DFT results

hafnon (hafnium silicate), Mn-on-Hf substitution (MnHf), charge +1, spin 2, about Cs symmetry, nucleus: Mn with 6 O at 1.89 to 2.10 Å, part of the defect and with the most spin; r2SCAN on HSE06 geometries (remark: not checked against measurements; the ground state is unsure); quadrupole coupling eQVzz/h of ⁵⁵Mn -31.7 MHz
MgSe4Zn3 (P-43m, No. 215), La-on-Zn substitution (LaZn), an ordered alloy, in the growth that favours it most, with chemical potentials relative to the elements of -3.31 eV for La and -0.01 eV for Zn; r2SCAN with HSE06 band edges + a hydrogenic model with r2SCAN's band mass (remark: not converged with the cell's size; not checked against measurements); formation energy with Fermi level at valence band top (charge 0) 2.65 eV
H adatom on Ru(0001) with 3.1 Me-amd per nm² preadsorbed, 1.59 nm² cell, Me-amd: N,N'-dimethylacetamidinate; optB88-vdW//rev-vdW-DF2 (remark: the same calculation in rev-vdW-DF2 missed its lab check on clean surfaces; the clean surface's cell may differ in width); change in adsorption energy from the clean surface (positive if weaker) 0.04 eV
single adsorbed aluminum atom on (111)-oriented iridium strained 1.5% in biaxial tension; transition-state theory on r2SCAN+rVV10 (remark: not checked against measurements; the program warned about an electronic state); rate per path of hopping in the easiest direction (25 °C) 2.6e+07 s⁻¹; rate per path of hopping in the easiest direction (100 °C) 3e+08 s⁻¹; rate per path of hopping in the easiest direction (250 °C) 4.9e+09 s⁻¹; rate per path of hopping in the easiest direction (400 °C) 2.3e+10 s⁻¹
AlInP2 (P-4m2, No. 115), Li-on-In substitution (LiIn); HSE06 hybrid DFT (remark: this charge state isn't settled); distance from the Li atom to its nearest neighbour, P (charge +4) 2.54 Å; displacement of the Li atom from the lattice site (charge +4) 2.48 Å
wurtzite ZnO (P63mc), Ag on Zn's site next to a vacancy of Zn, charge -2, spin 1/2, about Cs symmetry, nucleus: Ag with 4 O at 1.97 to 2.39 Å, part of the defect and with the most spin; HSE06 hybrid DFT (remark: transition-metal guests' couplings missed their lab check; the orbital term is left out, and may be large); isotropic ¹⁰⁷Ag hyperfine coupling a -148 MHz; axial ¹⁰⁷Ag hyperfine coupling b (A∥ = a + 2b) -31.9 MHz
bare (010) face of beta-Ga2O3, C atom (in C2H5Zn; bonded to 2 H, C and Zn) of reacted ZnEt2 (split into C2H5Zn (on Ga and O) and C2H5 (on Ga)), coverage 0.73 per nm²; PBEsol ΔSCF on r2SCAN+rVV10 geometries (remark: its lab check passed, but had no case like this; the surface is metastable, as it has a lower form; other products may be lower); core-level C 1s binding energy (from the vacuum level of the adsorbate-free surface, calibrated to one measured line) 290.79 eV
hydroxyl-covered (0001) face of hexagonal La2O3 with an areal density of 10.0 OH nm⁻², reaction O-TiCl3* + H2O → O-TiCl2(OH)* + HCl (co-reactant's ligand exchange; following O-H* + TiCl4 → O-TiCl3* + HCl; the grafted Ti is bonded to one O and two OH of the surface), 1.20 nm² cell; HSE06-D3(BJ)//r2SCAN+rVV10 (remark: not checked against measurements); adsorption energy before reaction (negative if bound) -0.97 eV; reaction energy (from the separated reactants to the separated products) 0.63 eV; reaction energy (from the separated reactants to the adsorbed products, before desorption) -0.01 eV; desorption energy of the gaseous product 0.63 eV
hydrogen-covered 2×1 silicon (001) surface, band of the rock of SiH2 bonded to two Si (one mode per cell) at the reacting site before the step H* + H* → H2(g) (with one atom from each of two neighbouring top atoms that aren't dimerised (SiH-H and SiH-H); each site atom also has an outer H), 2.4 nm² cell; DFT (PBEsol) (remark: less sure, as it couples to atoms that were held); harmonic wavenumber 356 cm-1
Br adsorbed on clean InP(110), coverage 8.2 nm⁻², 1.47 nm² cell; r2SCAN+rVV10 (remark: a rebuilt layer, which a real surface needn't reach); mean Bader charge before the modification (surface In bonded to 1 Br of the added atoms) 0.93 e; mean Bader charge after the modification (surface In bonded to 1 Br of the added atoms) 1.08 e; mean length of the intact back bonds to P before the modification (surface In bonded to 1 Br of the added atoms) 2.564 Å; mean length of the intact back bonds to P after the modification (surface In bonded to 1 Br of the added atoms) 2.711 Å
second intermediate in the aqueous oxidation of the Ge-Ge bond of GeH(OH)2-GeH3 (a cluster model of germanium) by H2SO5, 3 further explicit waters, etchant at 1 mol/L, its parts already together, multistep oxidation; at this point: adduct; ωB97M-V/SMD//B3LYP-D4; Ge-Ge Wiberg bond order (bond to the leaving group) 0.93; intrinsic atomic orbital charge on the central Ge 1.01 e; intrinsic atomic orbital charge on the leaving Ge 0.29 e
formation of IrO(CH2CHCH2)(CO)3 and N2 from Ir(CH2CHCH2)(CO)3 and N2O by gas-phase O-atom transfer; PW6B95-D3(BJ)//ωB97X-D3(BJ) (remark: the same calculation in ωB97M-V missed its lab check on transition metals' reaction enthalpies; a species has a lower, rearranged form); reaction enthalpy at 298 K 13.5 kJ/mol
bixbyite yttria, interstitial In (In_i), in the lowest form on its migration path; DFT (PBEsol) (remark: not checked against measurements); lowest principal value of the elastic dipole (positive if it expands the crystal) (charge +1, Fermi level at the valence band top) 14.4 eV; middle principal value of the elastic dipole (positive if it expands the crystal) (charge +1, Fermi level at the valence band top) 14.4 eV; highest principal value of the elastic dipole (positive if it expands the crystal) (charge +1, Fermi level at the valence band top) 23.7 eV
GaP (gallium phosphide), Li-on-Ga substitution (LiGa), net spin 1 μB at charge -1 and 0 μB at charge -2; DD-r2SCAN (remark: from an extrapolated curve; such barriers missed their lab check, and real ones can be far lower); classical capture barrier from the configuration-coordinate curves (electron capture at charge -1) 2.37 eV; Marcus capture barrier (hole capture at charge -2) 0.20 eV
the reaction CH3CH(CH3)OH* → CH3C(CH3)OH* + H* on Rh(111) precovered with 3.0 PF3 per nm², 1.01 nm² cell; r2SCAN+rVV10//rev-vdW-DF2 (remark: the same calculation in rev-vdW-DF2 missed its lab check on clean surfaces' barriers; the slab's lower magnetic state isn't used); activation barrier from the adsorbed reactant 0.76 eV; energy of the transition state less that on the clean surface, both relative to the gas -0.16 eV
hydroxylated monoclinic HfO2(-111), with 2.3 terminal OH, 2.3 bridging OH and 2.3 H2O per nm², Cl atom (no bond to the surface; accepting 3 H bonds from O) of reacted SiCl4 (split into Cl3Si (on Hf and O) and Cl (with no bond to the surface)), coverage 0.76 per nm²; r2SCAN+rVV10 (remark: other products may be lower); shortest hydrogen-bond length from H to its acceptor (accepted from O) 1.87 Å; height above the adsorbate-free surface's top heavy atom 1.7 Å
a-InGaO (In:Ga = 1:5), Ga atom (bonded to 5 O; to 4 O without the defect; 2.90 Å from the defect) at interstitial H (charge -1; as a hydroxyl; nearest metals Ga at 2.6 Å, In at 2.7 Å, Ga at 2.8 Å, Ga at 2.9 Å and Ga at 3.2 Å); LAK on r2SCAN geometries (remark: such values missed their lab check; a learned potential made the glass; metals trap two of the electrons, and in HSE06 such forms are almost never as stable as charge +1; includes a lasting rearrangement of the glass); quadrupole coupling C_Q of ⁷¹Ga 18.6 MHz
α-cristobalite SiO2(101) slab with 4.9 single Si–OH groups per square nanometer of surface, reaction O-InMe2* + OH → O-InMe(OH)* + Me (ligand's substitution by a radical; following O-H* + InMe3 → O-InMe2* + CH4; the grafted In is bonded to one O and one OH of the surface), 1.63 nm² cell; rev-vdW-DF2//r2SCAN+rVV10 (remark: not checked against measurements; no saddle was found; the barrier from the intact adsorbed state is unknown); overall barrier (largest rise from any state to a later one, desorption included) 0.30 eV
surface fragment Al(Me-amd)(C2H5)2 on the Al/Ru-terminated (110) face of RuAl, Me-amd: N,N'-dimethylacetamidinate; detailed balance with unit sticking on r2SCAN+rVV10//rev-vdW-DF2 (remark: the same calculation in rev-vdW-DF2 missed its lab check on binding energies; the slab's lower magnetic state isn't used); log10 of the desorption rate constant in s⁻¹ (200 °C) -7.5; log10 of the desorption rate constant in s⁻¹ (300 °C) -2.4; log10 of the desorption rate constant in s⁻¹ (400 °C) 1.2
oxygen vacancy (V_O) close to the interface between amorphous La2O3 and amorphous HfO2, 3.2 Å into the amorphous HfO2 from interface 1, at a site bonded to 4 Hf; HSE06 hybrid DFT (remark: one site in one model; shallow levels aren't counted; the defect moves or rebonds away from this site; a lower structure may be missing); stable charge with the Fermi level at the VBM of amorphous La2O3 2 e; stable charge with the Fermi level at the CBM of amorphous La2O3 0.00 e
Mg diffusion along the Σ11 (113)[1-10] symmetric tilt grain boundary in fcc Al; r2SCAN meta-GGA (remark: this method missed its lab check); energy of the substitutional Mg above the most stable state of Mg there 0.00 eV; energy of the pair of substitutional Mg and a vacancy on Al sites above the most stable state of Mg there 0.48 eV
C (carbon) (Fd-3m, No. 227), complex formed by a Mg substitutional and an Al substitutional (MgC–AlC), charge +1, spin 1, about C3v symmetry; r2SCAN on HSE06 geometries (remark: such values missed their lab check; not corrected for spin contamination); zero-field splitting D (spin-spin part only) 2255 MHz; size of the zero-field splitting E (spin-spin part only) 0.00 MHz
V_O with 2 N substituting for 2 adjacent O, near the amorphous HfO2/amorphous InGa3Zn2O8 interface, 0.7 Å into the amorphous InGa3Zn2O8 from interface 1; TASK (remark: one site in one model; a metastable level in HSE06; the glass itself may hold the carrier; involves a charge at which two N have bonded as N2 or its anion; the defect moves or rebonds away from this site; includes a wider rearrangement of the stack; the same calculation in HSE06 missed its lab check); transition level above valence band of amorphous InGa3Zn2O8 (+5/+4) 2.15 eV; transition level above valence band of amorphous InGa3Zn2O8 (+4/+3) 1.73 eV
Hf at the Σ17 (530)[001] symmetric tilt boundary in bcc Mo, one solute atom per 0.87 nm²; RPBE (remark: the same calculation in r2SCAN missed its lab check); segregation energy from a substitutional site in bulk Mo (negative if bound) (most stable site) -0.50 eV
amorphous In-Zn oxide (In:Zn = 5:1), O atom (of a hydroxyl; neighbours In at 2.13 Å (which has 6 O), In at 2.29 Å (5 O), In at 2.36 Å (6 O); H at 0.968 Å; 0.97 Å from the defect) at interstitial H (charge +1; as a hydroxyl; nearest metals In at 2.5 Å, In at 2.6 Å, In at 2.7 Å, In at 2.8 Å and In at 3.2 Å); r2SCAN meta-GGA (remark: such values missed their lab check; a learned potential made the glass); quadrupole coupling C_Q of ¹⁷O -6.39 MHz; field-gradient asymmetry η 0.61
gaseous BCl2(NiPr2), name: dichloro(diisopropylamino)borane; ωB97M-V//ωB97X-D3(BJ); N 2p share of the orbital emptied by vertical ionization 58 %; C 2p share of the orbital emptied by vertical ionization 17 %; Cl 3p share of the orbital emptied by vertical ionization 13 %; B 2p share of the orbital emptied by vertical ionization 6 %; root-mean-square radius of the orbital emptied by vertical ionization 1.8 Å
single germanium vacancy near the boundary between SiO2 and (001) Si0.5Ge0.5 pseudomorphically strained to silicon, 2.1 Å into the Si0.5Ge0.5 from interface 1, at a site bonded to 2 Ge + 2 Si; HSE06 hybrid DFT (remark: one site in one model; the defect moves or rebonds away from this site; the carrier is trapped on other atoms nearby; its rebonding leaves an atom further out short of a bond; this method missed its lab check); vertical level above valence band of Si0.5Ge0.5 (charge -1 to -2) 0.86 eV; relaxation energy after the vertical transition (charge -1 to -2) 0.33 eV; mass-weighted displacement ΔQ between the charge states (-1/-2) 3.7 amu^½ Å
NbAl3 (niobium trialuminide) (I4/mmm, No. 139), interstitial He (He_i), most stable site, He next to 5 Al, He taken from He gas; RPBE on rescaled r2SCAN geometries (remark: not checked against measurements); solution energy (without zero-point energy) 3.82 eV; solution energy (with zero-point energy from r2SCAN) 3.93 eV
trisilylamine adsorbed on Ge(100)-(2×1), with one Cl on each dimer atom, coverage 0.78 per nm², intact; r2SCAN+rVV10 (remark: not checked against measurements; at best metastable, as a reacted form is lower in r2SCAN+rVV10); adsorption energy (negative if bound) -0.35 eV
Sr3Ti2O7 member of the Ruddlesden-Popper homologous series, stress-free, space group I4/mmm, the ideal Ruddlesden-Popper cell's axes a ≤ b; r2SCAN+rVV10 (remark: this method missed its lab check); soft-mode share of the ionic permittivity along a 0.26; soft-mode share of the ionic permittivity along b 0.26
hydroxylated (001)-oriented monoclinic ZrO2 surface with 7.5 × 10¹⁴ bridging OH/cm², band of the bend of OH bonded to two Zr (mixed with the rock of CH3 bonded to Si; the lower in wavenumber of 2 such; 3 modes per cell) at the reacting site after the step O-H* + SiMe3(NMe2) → O-SiMe3* + HNMe2, 1.1 nm² cell; DFT (PBEsol) (remark: not checked against measurements; the product may have lower forms; less sure, as it couples to atoms that were held); infrared intensity (per cell, field normal to the surface) 9.6 km/mol
SiOₓ (amorphous, x = 1.75, cell formula Si40O70), reaction Si-Si + H2 → Si-H + H-Si of one molecule with one Si-Si bond, at one 2.37 Å bond picked for a low transition state and for a low product, with the attacked Si bonded to 3 O and 1 Si, and the leaving Si to 3 O and 1 Si at angles of 107°, 110° and 112° to the bond; r2SCAN on r2SCAN+rVV10 geometries (remark: not checked against measurements; the glass is a bond-switching model); energy of the molecule beside the bond before it reacts (relative to the free gas and the empty glass) -0.02 eV